## Fe3 Mn1 Pd1 (space group I4mm)
PBEsol results
crystallographic density Dx: 8.935 g/cc
avg. NN distance rNN: 2.476 angstrom
lattice constant a: 2.847 angstrom
cell parameter along the c axis: 15.09 angstrom
Pd-site bond length averaged over the 14 nearest neighbours: 2.751 angstrom

## ordered Cs0.5K0.5ZnP (space group P-3m1)
PBEsol results
crystallographic density Dx: 3.949 g/cc
avg. NN distance rNN: 2.750 angstrom
lattice constant a: 4.057 angstrom
cell parameter along the c axis: 10.76 angstrom
P-site bond length averaged over the 3 nearest neighbours: 2.342 angstrom

## Mg2 N3 Nb1 (space group C2/c)
r2SCAN results
crystallographic density Dx: 4.144 g/cc
avg. NN distance rNN: 2.007 angstrom
lattice constant a: 9.485 angstrom
unit-cell parameter b: 6.153 angstrom
cell parameter along the c axis: 5.701 angstrom
angle between the a and c axes of the conventional cell: 117.8 °

## C2 Nb2 Si1 Ta2 (space group R3m), R3m atomic arrangement with 21% mixed pairs
r2SCAN results
crystallographic density Dx: 10.16 g/cc
avg. NN distance rNN: 2.260 angstrom
lattice constant a: 3.125 angstrom
cell parameter along the c axis: 69.57 angstrom

## C11H15CuCl2N2O2 (space group P1)
r2SCAN+D3(BJ) results
crystallographic density Dx: 1.788 g/cc
avg. NN distance rNN: 1.202 angstrom
lattice constant a: 5.790 angstrom
unit-cell parameter b: 6.151 angstrom
cell parameter along the c axis: 9.617 angstrom
Cu-site bond length averaged over the 4 nearest neighbours: 2.040 angstrom

## Cd1 Ga1 Mn2 (space group P4/mmm)
PBEsol results
remark: doubtful
crystallographic density Dx: 8.352 g/cc

## Ge1 Pt1 Ta1 (space group Pnma)
r2SCAN results
crystallographic density Dx: 15.54 g/cc
avg. NN distance rNN: 2.519 angstrom
lattice constant a: 6.526 angstrom
unit-cell parameter b: 3.850 angstrom
cell parameter along the c axis: 7.630 angstrom
Ta-site bond length averaged over the 15 nearest neighbours: 3.026 angstrom

## LaAuSe2 (space group Pnnm)
HSE06 results
crystallographic density Dx: 7.122 g/cc
avg. NN distance rNN: 2.589 angstrom
lattice constant a: 6.589 angstrom
unit-cell parameter b: 7.582 angstrom
cell parameter along the c axis: 4.609 angstrom
average Se-site bond length (first coordination sphere): 2.440 angstrom

## InSbSe3 (space group Cc)
PBEsol results
crystallographic density Dx: 5.732 g/cc
avg. NN distance rNN: 2.615 angstrom
lattice constant a: 11.08 angstrom
unit-cell parameter b: 6.898 angstrom
cell parameter along the c axis: 7.311 angstrom
angle between the a and c axes of the conventional cell: 101.0 °
experiment: InSbSe3 (α, orthorhombic): density = 6.11 g/cm³ (calculated from lattice parameters)

## Ir3 Se4 (space group R-3m)
rev-vdW-DF2 results
crystallographic density Dx: 10.55 g/cc
avg. NN distance rNN: 2.432 angstrom
lattice constant a: 3.688 angstrom
cell parameter along the c axis: 35.77 angstrom
Ir-site bond length averaged over the 6 nearest neighbours: 2.575 angstrom

## In3 Mn2 (space group P4/m)
r2SCAN results
remark: not the ground state
crystallographic density Dx: 7.433 g/cc
avg. NN distance rNN: 2.996 angstrom
lattice constant a: 6.910 angstrom
cell parameter along the c axis: 4.251 angstrom
Mn-site bond length averaged over the 12 nearest neighbours: 3.054 angstrom

## nickeline (NiAs) (space group P63/mmc)
PBEsol results
crystallographic density Dx: 7.978 g/cc
avg. NN distance rNN: 2.420 angstrom
lattice constant a: 3.601 angstrom
cell parameter along the c axis: 4.952 angstrom
Ni-site bond length averaged over the 8 nearest neighbours: 2.434 angstrom
experiment: density = 7.8 g/cm³ (niccolite), a = 3.6, c = 5 Å (NiAs type)